Simulation summary

gas-phase proton-transfer reaction Sn(NH$_2$)$_2$Cl$_2$ + NH$_3$ → Sn(NH$_2$)$_3$Cl + HCl by ωB97X-D3(BJ) -> length of the newly formed Sn–N bond in the first product 2.00 Å, first-product Mayer bond order for the newly created Sn–N bond 1.05, Hirshfeld atomic charge of tin in product 1 0.67 e, length of the newly formed H–Cl bond in the second product 1.28 Å, MBO of the newly formed H–Cl bond in product 2 0.99
gas-phase proton-transfer reaction Sn(CH$_3$)$_3$Cl + HCl → Sn(CH$_3$)$_2$Cl$_2$ + CH$_4$ by transition-state theory with Eckart tunneling on r²SCAN-D4//ωB97X-D3(BJ) (remark: the same calculation in ωB97M-V missed its lab check on rates) -> common logarithm of the high-pressure limiting rate coefficient in cm³ molecule⁻¹ s⁻¹ at 100 °C -21.8, common logarithm of the high-pressure limiting rate coefficient in cm³ molecule⁻¹ s⁻¹ at 200 °C -20.0, common logarithm of the high-pressure limiting rate coefficient in cm³ molecule⁻¹ s⁻¹ at 300 °C -18.8, common logarithm of the high-pressure limiting rate coefficient in cm³ molecule⁻¹ s⁻¹ at 400 °C -17.9
Si dangling bond (backed by three C) with B in place of the Si near the interface of nitrided SiO2 on the polar faces of 4H-SiC, 0.7 Å deep on the 4H-SiC side of interface 1, nitrided SiO$_2$/Si-face 4H-SiC(0001) by DFT (r2SCAN) (remark: one site in one model; not checked against measurements) -> passivation reaction energy (negative if exothermic) exchanging atoms with α-rhombohedral B and Si (Fermi level at mid-gap of 4H-SiC) -0.34 eV
metathesis reaction SnH(CH$_3$)$_3$ + BH$_3$ → SnH$_2$(CH$_3$)$_2$ + BH$_2$CH$_3$ in the gas phase by transition-state theory with Eckart tunneling on ωB97M-V//ωB97X-D3(BJ) (remark: not checked against measurements) -> high-pressure-limit log₁₀(reaction efficiency per collision) at 100 °C -7.8, high-pressure-limit log₁₀(reaction efficiency per collision) at 200 °C -7.0, high-pressure-limit log₁₀(reaction efficiency per collision) at 300 °C -6.5, high-pressure-limit log₁₀(reaction efficiency per collision) at 400 °C -6.1
(001)-oriented tetragonal P4mm PbTiO$_3$ sandwiched between SrO-terminated SrRuO$_3$(001) (bottom) and Al(001) (top), with the electrodes shorted, 17 cation layers ending in TiO$_2$, cubic perovskite SrRuO$_3$ and fcc Al coherently strained to the film, ideal abrupt interfaces, single-domain, P ↓ spontaneously reversed from P ↑ by r²SCAN+rVV10 (remark: the same calculation in HSE06 missed its lab check; an electrode reconstructed; carriers spilled into the film in r2SCAN+rVV10, so barriers and fields reflect a pinned band edge, not the interface) -> E$_C$ − E$_F$ at the interface that the polarisation points away from -0.14 eV, electron SBH at the interface on the head side of the polarization vector -0.13 eV, hole barrier height for polarization directed away from the interface 2.13 eV, Schottky barrier for holes Φ$_{Bp}$ (P toward the contact) 2.13 eV
Si$_{0.5}$Ge$_{0.5}$(100) bearing OH at the Si end and H at the Ge end of each dimer, zigzagging along the dimer row, band of the Si-O stretch of OH bonded to Si (mixed with the bend of OH bonded to Si; motion of the slab's own bonds; the lower in wavenumber of 2 such; 3 modes per cell) at the reacting site before the step O-H* + MoO2Cl2 → O-MoO2Cl* + HCl, cell covering 1.2 square nanometres by DFT (PBEsol) (remark: not checked against measurements; one random arrangement of the alloy) -> infrared intensity per cell for polarization perpendicular to the surface 220 km/mol
magnesium oxide MgO, substitutional B impurity at the Mg site next to a substitutional B impurity at the Mg site, charge +2, Ci symmetry, local vibrational mode: the 3rd highest of 8, shared by the defect's B and B by RPBE at r²SCAN's lattice (remark: its lab check passed, but had no case like this) -> mode frequency (harmonic) 1095 cm-1
4H-SiC, substitutional vanadium impurity at the Si site next to a substitutional Cl impurity at the C site, 4H polytype, charge +1, spin 3/2, on the quasi-cubic site of C and the quasi-cubic site of Si, about Cs symmetry, nucleus: C with 4 Si at 1.86 to 1.89 Å, 6.65 Å from the atom with the most spin, mean of 2 alike by hybrid DFT (HSE06) -> ¹³C hyperfine tensor eigenvalue with the smallest absolute value 11.5 MHz, intermediate-magnitude principal value of the ¹³C hyperfine tensor 11.6 MHz, A(¹³C) principal value (largest in magnitude) 12.9 MHz, core contribution to A$_{iso}$(¹³C) -0.10 MHz
bare Rh(111), ordered monolayer of the alcohol C18H38O (R-OH → RO* + ½ H2, R = octadecyl), 4.6 molecules per nm², 2 per cell by rev-vdW-DF2 (remark: this kind of calculation missed its lab check; such changes were mostly too negative) -> change in work function after coating (Δφ) -1.47 eV
InAlP2 (P-4m2), Sn on P's site by DD-RSH-CAM (remark: this method missed its lab check) -> lower end of the stable charge-state range -1 e
a-In-Zn-O (cation ratio In:Zn = 2:1), O atom (bonded to 3 In and 1 Zn; 3.97 Å from the defect) at an O vacancy holding one H (charge -1; as H on metal; the missing O was bonded to 3 In; nearest metals In at 1.7 Å, In at 1.9 Å, In at 2.2 Å, In at 3.3 Å and In at 3.7 Å) by DFT (r2SCAN) (remark: not checked against measurements; a learned potential made the glass; it may ionize in a larger cell; metals trap two of the electrons, and in HSE06 such forms are almost never as stable as charge +1; without the cell's charged background, about 0.2 eV higher per unit of positive charge; with the core hole its sign may differ) -> initial-state ΔBE(O 1s) vs. the O mean in the defect-free film -0.07 eV, defect-induced initial-state shift in the O 1s binding energy of the same atom -0.07 eV
alpha-Al$_2$O$_3$ (R$\bar{3}$c), substitutional Ga impurity at the Al site next to a substitutional C impurity at the Al site, charge +2, spin 1/2, about C1 symmetry, nucleus: Ga with 5 O at 1.81 to 2.12 Å, part of the defect, 4.26 Å from the atom with the most spin by hybrid DFT (HSE06) -> ⁶⁹Ga quadrupolar coupling constant C$_Q$ 31.6 MHz, electric field gradient asymmetry parameter 0.65, integrated spin magnetization in the atom's Voronoi volume 0.000 electrons
zircon-type HfSiO$_4$, O monovacancy next to a substitutional Al impurity at the Si site, charge 0, spin 1/2, about Cs symmetry, nucleus: O with 1 Si at 1.65 Å and 2 Hf at 2.15 to 2.24 Å, 3.85 Å from the atom with the most spin by DD-PBE0 on HSE06 geometries (remark: the sign means little, as η is near 1) -> ¹⁷O NQCC 3.52 MHz
silylation channel of the gas-phase MoO$_2$I$_2$ + Si$_2$Cl$_6$ reaction leading to MoO$_2$(SiCl$_3$)I + SiCl$_3$I by ωB97M-V//ωB97X-D3(BJ) (remark: not checked against measurements; a lower saddle may exist) -> enthalpy of the singlet transition state relative to the separated reactants at 298 K 233.2 kJ/mol
alpha-CaF$_2$, Pt interstitial, under the most favourable growth conditions for the dopant, Δμ_Pt = 0 eV relative to the elemental phase by r²SCAN with HSE06 band edges (remark: a lower state may be missing; an unsure finite-size correction; not checked against measurements) -> E$_f$(q = +2, E$_F$ = E$_{VBM}$) -1.88 eV
gaseous Rh(NH2)3, name: triamidorhodium by binary-encounter-Bethe (BEB) theory on G0W0 levels//ωB97X-D3(BJ) (remark: not checked against measurements) -> electron-impact TICS at 50 eV 15.6 Å², electron-impact TICS at 70 eV 16.4 Å², electron-impact TICS at 100 eV 16.0 Å², electron-impact TICS at 200 eV 12.9 Å², electron-impact TICS at 500 eV 7.73 Å², electron-impact TICS at 1000 eV 4.71 Å²
isolated W adatom on Al(111) whose top layer contains Pd at a fraction of 1/4 by RPBE (remark: the same calculation in r2SCAN+rVV10 missed its lab check on metal adatoms; the adatom is metastable, as it's lower once it enters or rearranges the surface; the adatom is partly embedded, or the surface buckles under it; functionals disagree on its spin; the added element's arrangement is assumed) -> E$_{ad}$, free-atom reference (negative for exothermic adsorption) -4.382 eV
clean ($\bar{1}$11) surface of HfO$_2$ in the monoclinic phase, band of the C-H stretch of CH3 bonded to N (the lower in wavenumber of 2 such; one mode per cell) at the reacting site after the step SiMe2(NMe2)2 → SiMe2(NMe2)* + NMe2*, cell covering 1.3 square nanometres by DFT (PBEsol) (remark: such values missed their lab check in r2SCAN+rVV10; the product may have lower forms) -> harmonic normal-mode frequency 3007 cm-1
amorphous In-Ga oxide (In:Ga = 1:5), O atom (bonded to 2 In and 2 Ga; 2.54 Å from the defect) at interstitial H (charge +1; as a hydroxyl; nearest metals Ga at 2.3 Å, Ga at 2.5 Å, In at 2.8 Å, Ga at 2.8 Å and In at 3.3 Å) by LAK on r²SCAN geometries (remark: such values missed their lab check; a learned potential made the glass; includes a lasting rearrangement of the glass) -> oxygen-17 quadrupolar coupling C_Q 3.30 MHz
surface reaction SiI$_3$N(CH$_3$)$_2$(a) → SiI$_2$N(CH$_3$)$_2$(a) + I(a) on the Si termination of HfSi(210) (unit cell axes b < c < a) by r²SCAN+rVV10//rev-vdW-DF2 (remark: the same calculation in rev-vdW-DF2 missed its lab check; it probably has a faster way to split; further bonds break past the saddle) -> transition-state energy referenced to the vapor-phase reactant -2.34 eV
(O$_2$)_i in a-GaZnO (Ga:Zn = 1:1), charge -2, as a peroxide ion, with O bonded to Zn at 1.98 Å, Zn at 1.98 Å, and O bonded to Zn at 2.01 Å, Zn at 2.03 Å, Zn at 2.48 Å by DFT (r2SCAN) (remark: a learned potential made the glass) -> r(O–O) 1.495 Å, harmonic frequency of the defect's highest localized mode with the host clamped 857 cm-1, average Bader charge of those O atoms -0.71 e
In-for-P substitution near the interface of Al$_2$O$_3$ with In-terminated InP(001), 1.1 Å into the InP from interface 2, the lower cation-terminated (001) face of InP against Al2O3, at a site bonded to 4 In by hybrid DFT (HSE06) (remark: one site in one model; one charge is only metastable; includes a wider rearrangement of the stack; this method missed its lab check) -> vertical trap level above E$_V$ of InP, charge state -1 → -2 1.77 eV, relaxation energy after the vertical transition from charge -1 to -2 0.23 eV, vertical trap level above E$_V$ of InP, charge state -2 → -1 1.28 eV, relaxation energy after the vertical transition from charge -2 to -1 0.27 eV, ΔQ between the relaxed geometries of charge states -1 and -2 3.3 amu^½ Å
clean NiSi(010) (Pnma setting, b the shortest axis), C atom (in C3H10NSi; bonded to 3 H and Si; one of 3 alike) of reacted SiMe3(NHSiMe3) (split into C3H9Si (on Si) and C3H10NSi (on Si)), adsorbed at an areal density of 0.44/nm² by r²SCAN+rVV10 (remark: the thin slab distorts; the surface is metastable, as it has a lower form; other products may be lower) -> d_C-H 1.09 Å, d_C-Si 1.87 Å, height above the topmost non-hydrogen atom of the adsorbate-free surface 4.6 Å
Li-Al compound LiAl (Fd$\bar{3}$m), rearranged configuration of Cl initially on the Al site by DFT (r2SCAN) (remark: a host atom left its site as it relaxed) -> point-defect relaxation volume from a 256-site supercell calculation 20.7 Å³, minimum interatomic distance between the defect atom and Li 2.29 Å, off-site displacement of Cl from its initial lattice site 1.25 Å